DFT results

## cubic perovskite BaZrO3
r2SCAN+rVV10 results
magnetic moment per atom: 0.00 μ_B/atom

## Ca3Rh4Sn4 in I-43m
r2SCAN meta-GGA results
magnetic moment per atom: 0.00 μ_B/atom

## MgTi2O4 in #9
r2SCAN+U results
remark: the magnetic order is undecided
magnetic moment per atom: 0.29 μ_B/atom

## Cu4ZrTe4 in #121
r2SCAN meta-GGA results
magnetic moment per atom: 0.00 μ_B/atom

## Pt4Au5 in I4/mmm
r2SCAN meta-GGA results
magnetic moment per atom: 0.00 μ_B/atom

## YMgGa3 in #119
r2SCAN meta-GGA results
magnetic moment per atom: 0.00 μ_B/atom

## Sr2PtGa in R3m
rev-vdW-DF2 results
magnetic moment per atom: 0.00 μ_B/atom

## AgZn2AlTe4 in #121
HSE06 hybrid DFT results
magnetic moment per atom: 0.00 μ_B/atom

## NbV3O8 in #38
HSE06 hybrid DFT results
magnetic moment per atom: 0.33 μ_B/atom

## La2NiSi in #26
r2SCAN+rVV10 results
magnetic moment per atom: 0.00 μ_B/atom

## K2CdO2 in #60
HSE06 hybrid DFT results
magnetic moment per atom: 0.00 μ_B/atom

## Li3AuTl2 in #156
r2SCAN meta-GGA results
magnetic moment per atom: 0.00 μ_B/atom